Calculated properties

formula	space group	theory	saturation magnetisation μ_0M_s [T]	spin polarisation at the Fermi level [%]
Ni2RuZnN	P4/mmm	r²SCAN	0.056	-3
K3U2PuS6	C2/m	r²SCAN+rVV10	0.40	100
YZr2Zn9	R-3m	r²SCAN	0.13	-23
Hf3CoGa3Ge2	P-62m	r²SCAN	0.11	-3
Ni2Pd9Cu	P4/mmm	r²SCAN	0.32	-42
CeIrGaH	P4/nmm	r²SCAN	0.16	60
V3Cr2Co	P4/mmm	r²SCAN	0.062	74
YCo2Ga2B	P4/mmm	r²SCAN	0.24	31